DFT results

vitreous SiO2, one CH4 molecule, one amorphous cell, at its Si9O9 ring bottleneck, nearest atom 2.59 Å from the center in the gas-free matrix, minimum penetrant–matrix distance H–O 2.31 Å by PBE0-D3(BJ) on r2SCAN+rVV10 geometries (remark: not checked against measurements; a learned potential made the glass) -> barrier to permeation (highest point of the easiest path through the glass, relative to the free gas) 0.20 eV, barrier to diffusion (highest point of the easiest path through the glass, relative to the lowest site) 0.54 eV
methyl-terminated OSG (SiCOH) with Me/Si ≈ 0.67 (Si27C18O45H54 cell), one Xe atom, diffusion bottleneck in a single cell, its center 1.8 Å from the closest atom of the guest-free glass, closest contact d(Xe–H) = 2.89 Å by r2SCAN+rVV10 (remark: not checked against measurements; the glass is a bond-switching model; the top is approximate, as no saddle converged) -> barrier to permeation (highest point of the easiest path through the glass, relative to the free gas) 0.41 eV, barrier to diffusion (highest point of the easiest path through the glass, relative to the lowest site) 0.67 eV, zero-point correction to the barrier to permeation 0.01 eV